DFT results

At the DFT-PBEsol level, Zn substituting for Al at the Σ5 (310)[001] symmetric tilt grain boundary in θ-CuAl2 (number of solute atoms per unit GB area = 1.1 nm⁻²) (remark: not checked against measurements; may include another fault beside the boundary) shows a segregation energy from the same sort of site in bulk CuAl₂ (negative if bound) at the most stable site of -0.24 eV.